Calculated properties

Q: What does PBEsol give for In2B2As3Sb [Cm] (remark: without LO-TO splitting)?
A: The highest phonon wavenumber at q = 0 (without LO–TO splitting) is 591 cm⁻¹.

Q: What does PBEsol give for Sc9Al3O2 [P-3m1]?
A: The elastic modulus C33 is 177.4 GPa, the elastic modulus C44 is 52.37 GPa and the ν (Hill average) is 0.243.